Formula & Case & Method & Remark & Mean ICOHP of the intact back bonds to Si before the modification (surface Si bonded to 1 H of the added atoms) [eV] & Mean ICOHP of the intact back bonds to Si after the modification (surface Si bonded to 1 H of the added atoms) [eV] \\
\hline
HCl/Si(100) at a coverage of 6.8 HCl per nm², starting from the clean p(2×2) buckled-dimer surface & in-plane supercell area: 1.18 nm2 & r²SCAN+rVV10 & a rebuilt layer, which a real surface needn't reach; from a provisional projection & -5.45 & -5.50 \\